Crystal  Symmetry  Functional  Bulk density of states at the Fermi level [states/(eV atom)]
intermetallic Os$_2$Al$_3$  I4/mmm  PBEsol + non-self-consistent spin-orbit coupling on rescaled r2SCAN geometries  0.395